Calculations on an Al–Y defect pair (Al_Zr–Y_Hf) in ordered Hf0.5Zr0.5O2 (Pc) (polar orthorhombic phase, Hf and Zr in alternate (001) planes, charge -1, spin 1/2, about C1 symmetry, nucleus: Zr with 7 O at 2.02 to 2.40 Å, 2.4 Å from the atom with the most spin) with DD-PBE0 on HSE06 geometries (remark: this charge is never the stable one) yield a quadrupole coupling eQVzz/h of ⁹¹Zr of -35.7 MHz and a net spin on the atom (in its Voronoi cell) of -0.010 electrons.

Calculations on a C–Sr defect pair (C_O–Sr_Zr) in baddeleyite (zirconium(IV) oxide) (charge +1, spin 1/2, on the O site with 3 Zr at a mean 2.09 Å, about C1 symmetry, nucleus: Zr with 6 O at 2.00 to 2.30 Å and 1 C at 2.43 Å, 2.43 Å from the atom with the most spin) with r²SCAN on HSE06 geometries (remark: this charge is never the stable one) yield a quadrupole coupling eQVzz/h of ⁹¹Zr of -50.0 MHz and a net spin on the atom (in its Voronoi cell) of 0.066 electrons.